{"formula": "HgS", "sg": "Pnma", "xc": "HSE06 with spin-orbit coupling where it matters, over all directions", "me* [mₑ]": 0.38, "experiment": "HgS (sphalerite, F-43m): electron mass 0.045 m_e"}
{"formula": "Cd4OS3", "sg": "#31", "xc": "HSE06 with spin-orbit coupling where it matters, over all directions", "me* [mₑ]": 0.17}
{"formula": "SiP", "sg": "#188", "case": "carriers: electrons", "xc": "HSE06 with spin-orbit coupling where it matters, over all directions", "me* [mₑ]": 0.42}
{"formula": "ZnInNS", "sg": "#160", "case": "carriers: electrons", "xc": "HSE06 with spin-orbit coupling where it matters, over all directions", "me* [mₑ]": 0.16}
{"formula": "Sr4Bi2Te", "sg": "#122", "case": "carriers: both", "xc": "HSE06 with spin-orbit coupling where it matters", "me* [mₑ]": 0.13}